[transition-state theory on HSE06-D3(BJ)//r2SCAN+rVV10] amorphous Si₃N₄, surface groups: 4.3 NH₂/nm² + 4.3 NH/nm², reaction N-H* + Ta(NtBu)(NMe2)3 → N-Ta(NtBu)(NMe2)2* + HNMe2 (Ta(NtBu)(NMe2)3 = (tert-butylimido)tris(dimethylamido)tantalum), at a gas pressure of 10 Pa, in a 1.16 nm² simulation cell (remark: r2SCAN+rVV10 missed its lab check on sticking probabilities; crowded by its periodic images; its edge-sharing tetrahedra may be unusually reactive; one patch of a glass that a learned potential made; the slab has a lower form): kB T² d ln k/dT for the reaction from the adsorbed state at 250 °C = 0.47 eV, common logarithm of the forward reaction rate coefficient (per second, from the adsorbed state) at 250 °C = 6.6, base-10 logarithm of the reverse rate coefficient in s⁻¹ at 250 °C = 6.3, log10 γ (γ = reaction probability per collision) at 250 °C = -1.3